Task: estimate the scalar-relativistic r2SCAN result for the Zn–Bi pair (neutral atoms, isolated) (lowest state found, repulsive part of V(R), classical collision of moving Zn with stationary Bi, lab-frame projectile energy) (remark: not checked against measurements).
Answer: nuclear stopping cross section (at 131 eV) 229 eV Å², nuclear stopping cross section (at 394 eV) 449 eV Å², nuclear stopping cross section (at 1313 eV) 850 eV Å² and nuclear stopping cross section (at 3939 eV) 1410 eV Å²

Task: estimate the scalar-relativistic r2SCAN result for the Cu–Tc pair (neutral atoms, isolated) (lowest state found, repulsive part of V(R), classical collision of moving Cu with stationary Tc, lab-frame projectile energy) (remark: not checked against measurements).
Answer: nuclear stopping cross section (at 165 eV) 306 eV Å², nuclear stopping cross section (at 495 eV) 582 eV Å², nuclear stopping cross section (at 1649 eV) 1090 eV Å² and nuclear stopping cross section (at 4947 eV) 1790 eV Å²

Task: estimate the scalar-relativistic r2SCAN result for the Zn–Br pair (neutral atoms, isolated) (lowest state found, repulsive part of V(R), classical collision of moving Br with stationary Zn, lab-frame projectile energy) (remark: not checked against measurements).
Answer: nuclear stopping cross section (at 222 eV) 417 eV Å², nuclear stopping cross section (at 667 eV) 785 eV Å², nuclear stopping cross section (at 2222 eV) 1480 eV Å² and nuclear stopping cross section (at 6666 eV) 2290 eV Å²

Task: estimate the scalar-relativistic r2SCAN result for an isolated pair of neutral Si and Ca atoms (lowest electronic state found, classical scattering by the repulsive part of the potential, Ca striking Si at rest, by laboratory energy) (remark: not checked against measurements).
Answer: nuclear stopping cross section (at 243 eV) 392 eV Å², nuclear stopping cross section (at 728 eV) 651 eV Å², nuclear stopping cross section (at 2427 eV) 930 eV Å² and nuclear stopping cross section (at 7281 eV) 1210 eV Å²

Q: What does scalar-relativistic r2SCAN give for the Ca–Bi pair (neutral atoms, isolated) (lowest state found, repulsive part of V(R), classical collision of moving Ca with stationary Bi, lab-frame projectile energy) (remark: not checked against measurements)?
A: The nuclear stopping cross section (at 119 eV) is 167 eV Å², the nuclear stopping cross section (at 358 eV) is 301 eV Å², the nuclear stopping cross section (at 1192 eV) is 527 eV Å² and the nuclear stopping cross section (at 3575 eV) is 819 eV Å².

Q: What does scalar-relativistic r2SCAN give for the C–Y pair (neutral atoms, isolated) (lowest state found, repulsive part of V(R), classical collision of moving C with stationary Y, lab-frame projectile energy) (remark: not checked against measurements)?
A: The nuclear stopping cross section (at 114 eV) is 59.1 eV Å², the nuclear stopping cross section (at 341 eV) is 103 eV Å², the nuclear stopping cross section (at 1135 eV) is 158 eV Å² and the nuclear stopping cross section (at 3405 eV) is 204 eV Å².

Task: estimate the scalar-relativistic r2SCAN result for the Be–Na pair (neutral atoms, isolated) (lowest state found, repulsive part of V(R), classical collision of moving Be with stationary Na, lab-frame projectile energy) (remark: not checked against measurements).
Answer: nuclear stopping cross section (at 139 eV) 75.7 eV Å², nuclear stopping cross section (at 418 eV) 111 eV Å², nuclear stopping cross section (at 1392 eV) 125 eV Å² and nuclear stopping cross section (at 4176 eV) 117 eV Å²

Q: What does scalar-relativistic r2SCAN give for the Ir–Tl pair (neutral atoms, isolated) (lowest state found, repulsive part of V(R), classical collision of moving Ir with stationary Tl, lab-frame projectile energy) (remark: not checked against measurements)?
A: The nuclear stopping cross section (at 194 eV) is 576 eV Å², the nuclear stopping cross section (at 582 eV) is 1150 eV Å², the nuclear stopping cross section (at 1940 eV) is 2270 eV Å² and the nuclear stopping cross section (at 5821 eV) is 3960 eV Å².

Task: estimate the scalar-relativistic r2SCAN result for an isolated pair of neutral Ne and Na atoms (lowest electronic state found, classical scattering by the repulsive part of the potential, Ne striking Na at rest, by laboratory energy) (remark: not checked against measurements).
Answer: nuclear stopping cross section (at 188 eV) 211 eV Å², nuclear stopping cross section (at 563 eV) 295 eV Å², nuclear stopping cross section (at 1878 eV) 409 eV Å² and nuclear stopping cross section (at 5633 eV) 483 eV Å²

Q: What does scalar-relativistic r2SCAN give for the O–Ne pair (neutral atoms, isolated) (lowest state found, repulsive part of V(R), classical collision of moving O with stationary Ne, lab-frame projectile energy) (remark: not checked against measurements)?
A: The nuclear stopping cross section (at 179 eV) is 132 eV Å², the nuclear stopping cross section (at 538 eV) is 216 eV Å², the nuclear stopping cross section (at 1793 eV) is 313 eV Å² and the nuclear stopping cross section (at 5378 eV) is 337 eV Å².

Q: What does scalar-relativistic r2SCAN give for the S–Cd pair (neutral atoms, isolated) (lowest state found, repulsive part of V(R), classical collision of moving S with stationary Cd, lab-frame projectile energy) (remark: not checked against measurements)?
A: The nuclear stopping cross section (at 129 eV) is 171 eV Å², the nuclear stopping cross section (at 386 eV) is 317 eV Å², the nuclear stopping cross section (at 1285 eV) is 564 eV Å² and the nuclear stopping cross section (at 3856 eV) is 818 eV Å².

Task: estimate the scalar-relativistic r2SCAN result for the Co–Os pair (neutral atoms, isolated) (lowest state found, repulsive part of V(R), classical collision of moving Co with stationary Os, lab-frame projectile energy) (remark: not checked against measurements).
Answer: nuclear stopping cross section (at 131 eV) 188 eV Å², nuclear stopping cross section (at 393 eV) 376 eV Å², nuclear stopping cross section (at 1310 eV) 740 eV Å² and nuclear stopping cross section (at 3929 eV) 1250 eV Å²

Q: What does scalar-relativistic r2SCAN give for the Kr–Tc pair (neutral atoms, isolated) (lowest state found, repulsive part of V(R), classical collision of moving Tc with stationary Kr, lab-frame projectile energy) (remark: not checked against measurements)?
A: The nuclear stopping cross section (at 217 eV) is 516 eV Å², the nuclear stopping cross section (at 651 eV) is 977 eV Å², the nuclear stopping cross section (at 2168 eV) is 1760 eV Å² and the nuclear stopping cross section (at 6505 eV) is 2750 eV Å².

Task: estimate the scalar-relativistic r2SCAN result for the Ga–Y pair (neutral atoms, isolated) (lowest state found, repulsive part of V(R), classical collision of moving Ga with stationary Y, lab-frame projectile energy) (remark: not checked against measurements).
Answer: nuclear stopping cross section (at 178 eV) 375 eV Å², nuclear stopping cross section (at 535 eV) 684 eV Å², nuclear stopping cross section (at 1784 eV) 1240 eV Å² and nuclear stopping cross section (at 5353 eV) 1980 eV Å²

Q: What does scalar-relativistic r2SCAN give for the Br–Tl pair (neutral atoms, isolated) (lowest state found, repulsive part of V(R), classical collision of moving Br with stationary Tl, lab-frame projectile energy) (remark: not checked against measurements)?
A: The nuclear stopping cross section (at 139 eV) is 293 eV Å², the nuclear stopping cross section (at 417 eV) is 568 eV Å², the nuclear stopping cross section (at 1391 eV) is 1080 eV Å² and the nuclear stopping cross section (at 4173 eV) is 1780 eV Å².

Q: What does scalar-relativistic r2SCAN give for an isolated pair of neutral Be and N atoms (lowest electronic state found, classical scattering by the repulsive part of the potential, Be striking N at rest, by laboratory energy) (remark: not checked against measurements)?
A: The nuclear stopping cross section (at 164 eV) is 77.4 eV Å², the nuclear stopping cross section (at 493 eV) is 98.0 eV Å², the nuclear stopping cross section (at 1643 eV) is 113 eV Å² and the nuclear stopping cross section (at 4930 eV) is 101 eV Å².